Calculated properties

* baddeleyite (zirconium(IV) oxide), interstitial Cl (Cl_i): DD-RSH-CAM (remark: a lower state may be missing; a charge may not be stable; this method missed its lab check on levels) zero-phonon line energy E_ZPL for capture of an electron by the defect with charge 0 3.56 eV, lattice reorganization energy λ (e⁻ capture, initial q = 0) 1.59 eV, mean phonon energy E_ph for capture of an electron by the 0 charge state 49 meV, lower-bound Huang-Rhys factor for capture of an electron by the defect with charge 0 32.2, classical nonradiative multiphonon (NMP) barrier for electron capture in charge state 0 0.61 eV, E_em (radiative e⁻ capture, initial charge 0) 1.97 eV
* diamond cubic elemental silicon [No. 227], substitutional Pt atom (PtSi): hybrid DFT (HSE06) (remark: not converged with the cell's size) zero-phonon line energy E_ZPL for capture of an electron by the defect with charge +1 0.80 eV
* α-trisilicon tetranitride, La atom occupying a Si lattice site (LaSi), Wyckoff 6c, CN = 4 (N), d_avg = 1.74 Å: DD-RSH-CAM (remark: the carriers may be the host's own; this method missed its lab check on levels) zero-phonon line energy E_ZPL for capture of an electron by the defect with charge 0 4.17 eV, lattice reorganization energy λ (e⁻ capture, initial q = 0) 1.06 eV, mean phonon energy E_ph for capture of an electron by the 0 charge state 92 meV, lower-bound Huang-Rhys factor for capture of an electron by the defect with charge 0 11.6, classical nonradiative multiphonon (NMP) barrier for electron capture in charge state 0 2.28 eV, E_em (radiative e⁻ capture, initial charge 0) 3.11 eV
* zinc-blende BP [F-43m], Co on B's site: DD-RSH-CAM (remark: this method missed its lab check on levels) zero-phonon line energy E_ZPL for capture of an electron by the defect with charge 0 1.04 eV, lattice reorganization energy λ (e⁻ capture, initial q = 0) 0.13 eV, mean phonon energy E_ph for capture of an electron by the 0 charge state 82 meV, lower-bound Huang-Rhys factor for capture of an electron by the defect with charge 0 1.6, classical nonradiative multiphonon (NMP) barrier for electron capture in charge state 0 1.61 eV, E_em (radiative e⁻ capture, initial charge 0) 0.91 eV
* tetraboron carbide [No. 8], N atom occupying a C lattice site (NC), substitutional site 2a, coordination number 4 with B ligands, mean bond length at the site 1.56 Å: r2SCAN with HSE06 band edges (remark: this method missed its lab check on levels) E_ZPL (hole capture, initial charge -1) 2.45 eV, relaxation energy E_rel (hole capture, initial charge -1) 0.66 eV, mean energy of the phonons coupled to hole capture by a centre of charge -1 75 meV, classical hole capture barrier (q = -1) 1.22 eV, full width at half maximum of the emission band at 300 K for hole capture at charge -1 0.55 eV
* 4H-carborundum, interstitial Ti (Ti_i): r2SCAN with HSE06 band edges (remark: a lower state may be missing) E_ZPL (hole capture, initial charge +1) 1.96 eV, relaxation energy E_rel (hole capture, initial charge +1) 0.38 eV, mean energy of the phonons coupled to hole capture by a centre of charge +1 91 meV, Huang–Rhys factor (lower bound) for hole capture in the +1 charge state 4.2, classical hole capture barrier (q = +1) 1.61 eV, full width at half maximum of the emission band at 300 K for hole capture at charge +1 0.45 eV
* h-boron nitride [No. 194], Cl atom occupying a N lattice site (ClN): hybrid DFT (HSE06) (remark: a charge may not be stable) zero-phonon line energy E_ZPL for capture of an electron by the defect with charge +1 3.32 eV, lattice reorganization energy λ (e⁻ capture, initial q = +1) 1.57 eV, mean phonon energy E_ph for capture of an electron by the +1 charge state 60 meV, lower-bound Huang-Rhys factor for capture of an electron by the defect with charge +1 26.1, classical nonradiative multiphonon (NMP) barrier for electron capture in charge state +1 0.49 eV, E_em (radiative e⁻ capture, initial charge +1) 1.75 eV
* 2H-molybdenum(IV) telluride [No. 194], interstitial Zn (Zn_i): r2SCAN+rVV10 with HSE06 band edges (remark: a lower state may be missing) zero-phonon line energy E_ZPL for capture of an electron by the defect with charge +2 0.70 eV, lattice reorganization energy λ (e⁻ capture, initial q = +2) 0.03 eV, FWHM at 300 K of the luminescence from electron capture by a centre of charge +2 0.09 eV
* cristobalite-like germanium(IV) selenide [No. 122], B atom occupying a Ge lattice site (BGe): r2SCAN+rVV10 with HSE06 band edges + a polaron self-interaction correction (remark: a charge may not be stable; this method missed its lab check on levels) zero-phonon line energy E_ZPL for capture of an electron by the defect with charge 0 1.79 eV, lattice reorganization energy λ (e⁻ capture, initial q = 0) 0.52 eV, mean phonon energy E_ph for capture of an electron by the 0 charge state 30 meV, lower-bound Huang-Rhys factor for capture of an electron by the defect with charge 0 17.6, classical nonradiative multiphonon (NMP) barrier for electron capture in charge state 0 0.76 eV, FWHM at 300 K of the luminescence from electron capture by a centre of charge 0 0.41 eV
* FeSi-type RuSi [P213], interstitial Fe: DD-RSH-CAM (remark: an unsure finite-size correction; a lower state may be missing; a charge may not be stable; this method missed its lab check on levels) E_ZPL (hole capture, initial charge -1) 0.32 eV, relaxation energy E_rel (hole capture, initial charge -1) 0.08 eV, E_em (radiative h⁺ capture, initial charge -1) 0.23 eV, full width at half maximum of the emission band at 300 K for hole capture at charge -1 0.15 eV
* CuAu-ordered GaAlAs2 [P-4m2], interstitial N, an ordered alloy: r2SCAN with HSE06 band edges (remark: a lower state may be missing) E_ZPL (hole capture, initial charge -1) 0.95 eV, relaxation energy E_rel (hole capture, initial charge -1) 0.41 eV, mean energy of the phonons coupled to hole capture by a centre of charge -1 33 meV, Huang–Rhys factor (lower bound) for hole capture in the -1 charge state 12.3, classical hole capture barrier (q = -1) 0.18 eV, full width at half maximum of the emission band at 300 K for hole capture at charge -1 0.36 eV
* cubic diamond (carbon), substitutional Mo atom (MoC): r2SCAN with HSE06 band edges (remark: not converged with the cell's size) E_ZPL (hole capture, initial charge -1) 4.11 eV, relaxation energy E_rel (hole capture, initial charge -1) 0.05 eV, full width at half maximum of the emission band at 300 K for hole capture at charge -1 0.12 eV
* cubic diindium trioxide, Mo atom occupying an In lattice site (MoIn), Wyckoff position 24d, coordinated by 6 O at an average distance of 2.19 Å: r2SCAN with HSE06 band edges (remark: a lower state may be missing) E_ZPL (hole capture, initial charge +2) 1.79 eV, relaxation energy E_rel (hole capture, initial charge +2) 0.77 eV, mean energy of the phonons coupled to hole capture by a centre of charge +2 71 meV, Huang–Rhys factor (lower bound) for hole capture in the +2 charge state 10.8, classical hole capture barrier (q = +2) 0.33 eV, full width at half maximum of the emission band at 300 K for hole capture at charge +2 0.59 eV
* tetragonal PbTiO3 [P4mm], Cu on Pb's site: hybrid DFT (HSE06) (remark: this method missed its lab check on levels) E_ZPL (hole capture, initial charge -1) 2.31 eV, relaxation energy E_rel (hole capture, initial charge -1) 1.46 eV, mean energy of the phonons coupled to hole capture by a centre of charge -1 52 meV, Huang–Rhys factor (lower bound) for hole capture in the -1 charge state 28.0, classical hole capture barrier (q = -1) 0.12 eV, E_em (radiative h⁺ capture, initial charge -1) 0.85 eV
* zinc-blende indium monophosphide, Bi atom occupying an In lattice site (BiIn): r2SCAN+rVV10 with HSE06 band edges E_ZPL (hole capture, initial charge 0) 0.76 eV, relaxation energy E_rel (hole capture, initial charge 0) 0.21 eV, mean energy of the phonons coupled to hole capture by a centre of charge 0 28 meV, Huang–Rhys factor (lower bound) for hole capture in the 0 charge state 7.7, classical hole capture barrier (q = 0) 0.36 eV, full width at half maximum of the emission band at 300 K for hole capture at charge 0 0.26 eV
* YAl3N4 [Cm], Zr on Al's site, an ordered alloy, on the 2a site with 4 N neighbours at a mean 1.95 Å: hybrid DFT (HSE06) (remark: this method missed its lab check on levels) E_ZPL (hole capture, initial charge 0) 3.55 eV, relaxation energy E_rel (hole capture, initial charge 0) 0.86 eV, mean energy of the phonons coupled to hole capture by a centre of charge 0 65 meV, Huang–Rhys factor (lower bound) for hole capture in the 0 charge state 13.2, classical hole capture barrier (q = 0) 2.08 eV, E_em (radiative h⁺ capture, initial charge 0) 2.68 eV